Simulation summary

| Compound | Symmetry | System | Theory | Remark | Result |
|---|---|---|---|---|---|
| O vacancy next to 2 N incorporated in place of 2 O near the interface of an amorphous SiO2 film on amorphous InGaZnO4 in model 2 | - | 3.2 Å from interface 1 on the amorphous InGaZnO4 side | TASK | one site in one model; the glass itself may hold the carrier; involves a charge at which two N have bonded as N2 or its anion; the defect moves or rebonds away from this site; a nearby site is lower; a lower state of another sort isn't counted; includes a wider rearrangement of the stack; an unsure charge correction; the same calculation in HSE06 missed its lab check | ε(+6/0) − E_VBM, a-InGaZnO4 1.80 eV |
| ruthenium metal (Ru) | P6_3/mmc, #194 | periodically ordered alloy containing 1 Cu_Ru per 16 Ru lattice sites, electrically neutral P-6m2 cell of Ru15Cu, tensile test along [0001], fully relaxed apart from the imposed strain | r²SCAN | run without spin, though a magnetic state lies lower at the highest stress | ΔV/V_0 at 1% tensile strain 0.5 %; ΔV/V_0 at 2.5% tensile strain 1.3 %; ΔV/V_0 at 5% tensile strain 2.8 %; ΔV/V_0 at 7.5% tensile strain 4.3 %; ΔV/V_0 at 8.8% tensile strain 5.0 %; ΔV/V_0 at 10% tensile strain 5.7 % |
| Ir(acac)3* + H* → Ir(acac)2* + Hacac* on Ir(100) | - | Hacac: acetylacetone (enol), acac: acetylacetonate | harmonic transition-state theory on r²SCAN+rVV10//rev-vdW-DF2 | the same calculation in rev-vdW-DF2 missed its lab check on barriers; only an estimate, as no saddle converged | log10(k_f/s⁻¹) at 200 °C, per site at unit coverages -12.7; log10(k_f/s⁻¹) at 300 °C, per site at unit coverages -8.0; log10(k_f/s⁻¹) at 400 °C, per site at unit coverages -4.8; log10(k_rev/s⁻¹) at 300 °C, per site at unit coverages -28.1 |
| Ag | Fm-3m | Mn migration by the vacancy mechanism, path: the lowest for long-range travel, on Ag's site, paired with a vacancy of Ag | GGA-PBEsol | a rival form or path lies close; this method missed its lab check | lowest principal value of the elastic dipole difference, saddle point minus orientation-averaged ground state (positive = expansive) -0.2 eV; middle eigenvalue of ΔP = P_saddle − ⟨P_ground state⟩, with ⟨ ⟩ the average over orientations (positive for lattice expansion) 1.1 eV; ΔP_max, largest principal elastic dipole of the transition state after subtracting the orientation-averaged ground-state dipole (positive for dilatation of the crystal) 5.9 eV |
| β-Si3N4(0001) surface with 6.0 OH and 6.0 NH groups per nm² | - | surface O atom (bonded to H and Si, and to Ga of the adsorbate; donating an H bond to N; level with the adsorbate-free surface's top heavy atom) beside intact adsorbed GaEt3, coverage = 0.67/nm2 | PBEsol ΔSCF on r²SCAN+rVV10 geometries | its lab check passed, but had no case like this; the surface is metastable, as it has a lower form | O 1s binding energy (referenced to the vacuum level of the adsorbate-free surface, calibrated to one measured line) 537.92 eV |
| amorphous InGaO_x (In/Ga = 1/1) | - | Ga atom (bonded to 4 O; 3.26 Å from the defect) at an O vacancy (charge 0; the missing O was bonded to 1 In and 2 Ga; nearest metals Ga at 1.5 Å, In at 1.6 Å, Ga at 2.6 Å, Ga at 3.3 Å and In at 3.4 Å) | HSE06 on r²SCAN geometries | such values missed their lab check; a learned potential made the glass | ⁷¹Ga quadrupolar coupling constant C_Q 16.7 MHz |
| atomic nitrogen occupying a subsurface interstice of silicon/titanium-terminated TiSi(210) | - | axes b < c < a, 1.0 N atoms/nm², most stable site 2.15 to 4.3 Å deep | rev-vdW-DF2 | - | frozen-host frequency of the lowest-lying of the three vibrational modes of the nitrogen atom 256 cm⁻¹; intermediate frequency among the three frozen-host vibrational modes of the nitrogen atom 383 cm⁻¹; highest of the three vibrational frequencies of N (host atoms fixed) 646 cm⁻¹ |
| non-crystalline In–Ga–Zn oxide with [In]:[Ga]:[Zn] = 2:1:2 | - | Ga atom (neighbours O at 1.82, 1.82, 1.90 and 1.95 Å; nearest metal Ga at 2.79 Å; 1.64 Å from the defect) at an O vacancy (charge +2; the missing O was bonded to 2 In, 1 Ga and 1 Zn; nearest metals Ga at 1.6 Å, Zn at 1.9 Å, In at 2.5 Å, In at 2.7 Å and In at 3.3 Å) | HSE06 on r²SCAN geometries | such values missed their lab check; a learned potential made the glass; includes a lasting rearrangement of the glass | ⁷¹Ga quadrupolar coupling constant C_Q -20.3 MHz; quadrupole asymmetry parameter η 0.76 |
| SiOₓ (amorphous, x = 1.5, cell formula Si44O66) | - | one NH3 molecule, lowest-energy interstitial site of one cell, centre 2.47 Å from the nearest pristine host atom, shortest contact with the host N···Si 2.18 Å, static configuration | r²SCAN+rVV10 | the glass is a bond-switching model | QTAIM charge of the molecule 0.06 e; maximum bond length in the molecule 1.023 Å; maximum atomic displacement of the glass 0.23 Å; E_strain (glass) 0.55 eV |
| amorphous InGaO_x (In/Ga = 2/1) | - | O atom (bonded to 3 In; to 3 In and 1 Ga without the defect; 1.87 Å from the defect) at an O vacancy (charge +2; the missing O was bonded to 2 In and 2 Ga; nearest metals In at 1.8 Å, Ga at 2.1 Å, In at 2.2 Å, Ga at 2.6 Å and Ga at 3.4 Å) | LAK on r²SCAN geometries | such values missed their lab check; a learned potential made the glass; includes a lasting rearrangement of the glass | C_Q(¹⁷O) 4.20 MHz |
| gallium(III) phosphide (GaP) | - | Mo in an interstitial position, in the lowest-energy configuration along its migration path | HSE | not checked against measurements | V_rel (q = 0) 6.0 Å³ |
| polar orthorhombic (Pca21) HfO2 with La on 12.5% of the cation sites and compensating vacancies on 3.12% of the O sites | - | (001) film at +2% biaxial strain, one quasi-random Hf28La4O62 cell, uniform polarization reversal with oxygen crossing the cation planes, through Pbcm | LDA | not checked against measurements; the polar phase is strongly distorted; includes an atom's hop to another site | ferroelectric switching barrier 174.5 meV per formula unit; total energy change on polarization reversal with the dopant configuration frozen 48.1 meV per formula unit; ferroelectric polarization P_s along c, half of the total reversal 2P_s 74.9 μC/cm2 |
| bixbyite indium sesquioxide | - | Sn-C pair (Sn_{In}–C_{O}), charge 0, spin 1/2, on the In site with 6 O at a mean 2.18 Å, about C1 symmetry, nucleus: O with 4 In at 2.12 to 2.32 Å, 2.98 Å from the atom with the most spin | r²SCAN on HSE06 geometries | in a test radical the isotropic part was over 25% off the all-electron value | ¹⁷O A_iso -20.3 MHz; ¹⁷O anisotropic hfi parameter (A∥ − a)/2 -8.60 MHz |
| (110) MgF2 surface | - | top Mg atom (originally bonded to 5 F) carrying 2 CF3COO (the surface has 2 F fewer), 1.58 nm^2 surface supercell | r²SCAN+rVV10 | a state may be metastable | Bader charge on Mg 1.80 e; total net charge on the ligands (Bader) -1.78 e; outward displacement Δz of the magnesium atom 0.70 Å; minimum Mg-surface bond length 2.06 Å; number of bonds still linking the Mg atom to the surface 5 |
| gaseous FeF2(CO)4 | - | name: tetracarbonyldifluoroiron | binary-encounter-Bethe (BEB) theory on G0W0 levels//ωB97X-D3(BJ) | not checked against measurements; a ground state's spin is unsure | total electron-impact ionization cross section at 70 eV 17.1 Å²; total electron-impact ionization cross section at 100 eV 18.0 Å²; total electron-impact ionization cross section at 200 eV 16.1 Å²; total electron-impact ionization cross section at 500 eV 10.5 Å²; total electron-impact ionization cross section at 1000 eV 6.69 Å² |
| amorphous GaZnO_x (Ga/Zn = 1/5) | - | O atom (bonded to 1 Ga and 3 Zn; 3.93 Å from the defect) at an O vacancy holding one H (charge -1; as H on metal; the missing O was bonded to 1 Ga and 3 Zn; nearest metals Ga at 1.6 Å, Zn at 1.7 Å, Zn at 2.1 Å, Zn at 2.2 Å and Zn at 3.0 Å) | r²SCAN | such values missed their lab check; a learned potential made the glass; it may ionize in a larger cell; metals trap two of the electrons, and in HSE06 such forms are almost never as stable as charge +1 | C_Q(¹⁷O) -3.68 MHz; quadrupole asymmetry parameter η 0.75 |